Simulation summary

Compound & Method & Remark & Thermochemical onset at 0 K [eV] \\
\hline
the gas-phase dissociative ionization e⁻ + GeCl2(NMe2)2 → GeCl2(NMe2) + NMe2⁺ + 2 e⁻ & PBE0-D3(BJ)//ωB97X-D3(BJ) & not checked against measurements; a ground state's spin is unsure; the ion is taken intact, though it has a lower isomer & 11.49 \\